| crystal | space group | system | experiment | theory | remark | result |
|---|---|---|---|---|---|---|
| InGaAlP3 | Cm | - | - | GGA-PBE | - | density 3.737 g/cm³; mean distance to the nearest neighbour 2.409 Å; lattice constant a 13.25 Å; lattice constant b 3.990 Å; lattice constant c 5.660 Å; β of the conventional cell 115.3 ° |
| GaBAsSb | No. 160 | - | - | LDA | - | density 6.062 g/cm³; mean distance to the nearest neighbour 2.237 Å; lattice constant a 3.279 Å; lattice constant c 24.46 Å; mean distance from the B site to its 4 nearest neighbours 2.083 Å |
| B2 YAu | - | - | a = 3.559 Å (CsCl type, 298 K) | GGA-PBEsol | - | density 10.61 g/cm³; mean distance to the nearest neighbour 3.074 Å; lattice constant a 3.550 Å; mean distance from the Au site to its 8 nearest neighbours 3.074 Å |
| ordered Cd₀.₂₅Zn₀.₇₅Te | No. 6 | - | - | GGA-PBEsol | - | density 5.765 g/cm³; mean distance to the nearest neighbour 2.648 Å; lattice constant a 7.172 Å; lattice constant b 4.350 Å; lattice constant c 7.560 Å; β of the conventional cell 90.03 ° |
| HfSSe | P3m1 | - | - | PBE+D3(BJ) | - | density 6.979 g/cm³; mean distance to the nearest neighbour 2.583 Å; lattice constant a 3.661 Å; lattice constant c 5.934 Å; mean distance from the Hf site to its 6 nearest neighbours 2.605 Å |
| Ge₅C₃ | No. 215 | +2% uniaxial strain along [001] | - | GGA-PBE | - | density 5.520 g/cm³; mean distance to the nearest neighbour 2.113 Å; shortest distance from Ge to its first shell of neighbours 2.086 Å; longest distance from Ge to its first shell of neighbours 2.299 Å; mean transverse strain -0.488 % |
| t-hafnia | - | at 9 GPa | HfO2 (phase not stated) at ambient pressure: density 10.2 g/cm³ | r²SCAN | - | density 11.10 g/cm³; mean distance to the nearest neighbour 2.048 Å; shortest distance from Hf to another atom 2.048 Å |
| Li₂AgBi | No. 216 | +0.5% uniaxial strain along [001] | - | r²SCAN | - | density 7.043 g/cm³; mean distance to the nearest neighbour 2.937 Å; shortest distance from Ag to its first shell of neighbours 2.937 Å; longest distance from Ag to its first shell of neighbours 2.937 Å; mean transverse strain -0.230 % |
| PtCoTe₂ | No. 166 | - | - | GGA-PBE | - | density 9.371 g/cm³; mean distance to the nearest neighbour 2.531 Å; lattice constant a 3.629 Å; lattice constant c 23.73 Å; mean distance from the Te site to its 4 nearest neighbours 2.531 Å |
| Cu₂InScO₄ | No. 10 | - | - | GGA-PBEsol | - | density 5.521 g/cm³; mean distance to the nearest neighbour 1.902 Å; lattice constant a 5.664 Å; lattice constant b 3.258 Å; lattice constant c 6.010 Å; β of the conventional cell 107.9 ° |
| PdSi (palladium monosilicide) | No. 194 | - | PdSi (Pnma): density 7.69 g/cm³ | GGA-PBE | - | density 7.010 g/cm³; mean distance to the nearest neighbour 2.518 Å; lattice constant a 3.634 Å; lattice constant c 5.574 Å; shortest distance from Pd to another atom 2.518 Å |
| Ga₅Bi | No. 166 | - | - | GGA-PBE | doubtful | density 6.668 g/cm³ |
| cubic perovskite BaNbO₃ | No. 221 | - | a = 4.093 Å (perovskite, second of two samples, powder diffraction) | GGA-PBEsol | - | density 6.838 g/cm³; mean distance to the nearest neighbour 2.205 Å; lattice constant a 4.073 Å; mean distance from the Nb site to its 6 nearest neighbours 2.036 Å |
| BaSrZrPbO6 | Pmm2 | - | - | GGA-PBE | - | density 6.667 g/cm³; mean distance to the nearest neighbour 2.234 Å; lattice constant a 5.984 Å; lattice constant b 6.011 Å; lattice constant c 4.288 Å; mean distance from the Zr site to its 5 nearest neighbours 2.076 Å |
| SbNbO₄ | No. 14 | started as P-1 | SbNbO4 (stibiocolumbite, Pna21): density 5.728 g/cm³ (calculated from X-ray cell) | r²SCAN | - | density 5.504 g/cm³; mean distance to the nearest neighbour 1.915 Å; lattice constant a 7.618 Å; lattice constant b 5.383 Å; lattice constant c 8.361 Å; β of the conventional cell 101.2 ° |
| SrPd2As2 | P4/nmm | - | - | GGA-PBEsol | - | density 7.687 g/cm³; mean distance to the nearest neighbour 2.675 Å; lattice constant a 4.400 Å; lattice constant c 10.05 Å; mean distance from the Pd site to its first shell of neighbours 2.535 Å |
| ordered Ge₀.₄Sn₀.₆O₂ | No. 65 | - | - | GGA-PBE | - | density 6.421 g/cm³; mean distance to the nearest neighbour 1.963 Å; lattice constant a 6.619 Å; lattice constant b 6.662 Å; lattice constant c 15.52 Å; mean distance from the Ge site to its 6 nearest neighbours 1.939 Å |
| Ga₇AlN₂As₆ | No. 146 | - | - | GGA-PBEsol | - | density 5.758 g/cm³; mean distance to the nearest neighbour 2.139 Å; lattice constant a 9.263 Å; lattice constant c 11.56 Å; mean distance from the N site to its 4 nearest neighbours 1.982 Å |
| W₃Ti | No. 166 | - | - | GGA-PBEsol | - | density 15.97 g/cm³; mean distance to the nearest neighbour 2.717 Å; lattice constant a 8.859 Å; lattice constant c 2.751 Å; mean distance from the Ti site to its 8 nearest neighbours 2.725 Å |
| Zn₂SnSiO₆ | No. 146 | - | - | GGA-PBE | - | density 6.093 g/cm³; mean distance to the nearest neighbour 1.888 Å; lattice constant a 5.124 Å; lattice constant c 13.43 Å; mean distance from the Si site to its 6 nearest neighbours 1.836 Å |
| SnGe2S3 | C2/m | - | - | GGA-PBE | - | density 4.549 g/cm³; mean distance to the nearest neighbour 2.681 Å; lattice constant a 20.50 Å; lattice constant b 3.940 Å; lattice constant c 6.910 Å; β of the conventional cell 109.5 ° |
| Pb3SnTi2O9 | Cm | - | - | GGA-PBEsol | - | density 8.452 g/cm³; mean distance to the nearest neighbour 2.030 Å; lattice constant a 9.944 Å; lattice constant b 5.600 Å; lattice constant c 6.918 Å; β of the conventional cell 91.64 ° |
| CsCaBr₃ (cesium calcium bromide) | No. 194 | - | CsCaBr3 (Pm-3m): density 3.72 g/cm³ (Eu2+-doped) | GGA-PBE | - | density 3.424 g/cm³; mean distance to the nearest neighbour 3.122 Å; lattice constant a 7.987 Å; lattice constant c 7.244 Å; mean distance from the Ca site to its 6 nearest neighbours 2.904 Å |
| ordered Pb₃P₀.₅As₁.₅ | No. 166 | - | - | GGA-PBEsol | - | density 7.732 g/cm³; mean distance to the nearest neighbour 2.928 Å; lattice constant a 9.599 Å; lattice constant c 12.10 Å; mean distance from the Pb site to its 4 nearest neighbours 2.969 Å |